Computed values

| crystal | space group | case | method | remark | true tensile stress (at 7.5% tensile strain) [GPa] | true tensile stress (at 10% tensile strain) [GPa] | true tensile stress (at 12.5% tensile strain) [GPa] | true tensile stress (at 15% tensile strain) [GPa] | true tensile stress (at 17.5% tensile strain) [GPa] | true tensile stress (at 20% tensile strain) [GPa] |
|---|---|---|---|---|---|---|---|---|---|---|
| Ru | Fm-3m, no. 225 | constant hydrostatic P = 4 GPa, tension ∥ [100], other σ_ij relaxed, σ and ε referenced to the state under P alone | DFT (PBEsol) | past the first instability in r2SCAN | 26.4 | 34.0 | 40.7 | 46.3 | 50.4 | 53.1 |